Simulation summary

compound  symmetry  system  theory  remark  result
hcp Y  P63/mmc  -0.75% uniaxial strain along [11-20]  MEAM (force field)  -  energy relative to the unstrained cell 0.368 meV/atom; uniaxial stress, positive in tension -0.476 GPa
spinel LiTi2O4  Fd-3m  (001)-plane biaxial strain: +0.75%  GGA-PBEsol  -  density 3.764 g/cm³; mean distance to the nearest neighbour 1.992 Å; shortest distance from Li to its first shell of neighbours 1.995 Å; longest distance from Li to its first shell of neighbours 1.995 Å; strain normal to the (001) plane -0.759 %
HfMnZn  Ama2  -  RPBE  -  theoretical band gap 0.00 eV
GaPSe4  I-4  -1.2% biaxial strain in the (001) plane  RPBE  doubtful  hole mass (harmonic mean over directions) 0.954 m_e
Ti2V2CN  C2/m  (001)-plane biaxial strain: +1%  GFN1-xTB (tight binding)  -  energy relative to the unstrained cell 2.361 meV/atom; mean in-plane stress, positive in tension 2.844 GPa
PbZrO3  P4mm  (100)-plane biaxial strain: -0.75%  GGA-PBE  -  energy relative to the unstrained cell 1.344 meV/atom; mean in-plane stress, positive in tension -1.689 GPa
Hf3Ta2S6Se4  P3m1  -  r²SCAN  -  density of states within about 0.4 eV of the Fermi level 0.271 states/eV per atom
B-phase VO2  -  strained +6.75% in shear between [010] and [100]  GGA-PBE  -  mean distance to the nearest neighbour 1.816 Å; shortest distance from O to its first shell of neighbours 1.700 Å; longest distance from O to its first shell of neighbours 2.108 Å
FePtB  Fmmm  -  DFT-LDA  doubtful: it includes the strain energy of another functional's geometry  formation energy -0.03 eV/atom
Fe4Co3Pt  Cmmm  -  r²SCAN  -  volume 12.1 Å³/atom
AlInO3  R3c  lattice fixed to that of ScInO3  GGA-PBEsol  -  static dielectric constant 23.5
SrAl2HfO6  Imm2  -  r²SCAN  -  volume 10.3 Å³/atom
WVO4  P2/m  -0.75% strain applied along the [001] axis  GGA-PBE  -  lattice constant a 4.778 Å; lattice constant b 2.859 Å; lattice constant c 4.734 Å; density 7.676 g/cm³; mean distance to the nearest neighbour 1.965 Å; shortest distance from V to its first shell of neighbours 1.980 Å
Bi2FeScO6  P4/mmm  -  PBEsol+U  -  magnetic moment 0.25 μB/atom
ordered W0.5Mo0.5Te2  -  2D form, biaxially strained in plane by -2%  PBE0@PBE  -  theoretical smallest direct gap 2.377 eV
LiSbTe2  R3m  -  GGA-PBE  -  theoretical band gap 0.38 eV
RbScSiO4  P63  -  GGA-PBE  -  formation energy -2.90 eV/atom
Na2CdSe2O6  R-3m  -  HSE06@PBE  -  theoretical smallest direct gap 5.411 eV
Al3V2As3  R32  magnetic moments reversed on every other (10-10) plane  GGA-PBEsol  -  density 5.577 g/cm³; mean distance to the nearest neighbour 2.509 Å
fluorite PrO2  Fm-3m  P = 12 GPa  GGA-PBEsol  -  magnetic moment 0.33 μB/atom
ordered Ta0.5Nb0.5C  Pm  -  PET-OMAD-S (machine-learned potential)  -  volume 12.0 Å³/atom
Li4SnS3O  Cmc21  -  GGA-PBE  -  hole mass (harmonic mean over directions) 0.997 m_e
In3GaSe2S2  P3m1  -1% biaxial strain in the (0001) plane  PBE+D3(BJ)  -  hole mass (harmonic mean over directions) 0.235 m_e; energy relative to the unstrained cell 1.616 meV/atom; mean in-plane stress, positive in tension -0.938 GPa
ordered Cd0.5Zn0.5Te  P3m1  +0.75% strain applied along the [11-20] axis  bond-order (force field)  without LO-TO splitting  highest zone-center phonon 225 cm-1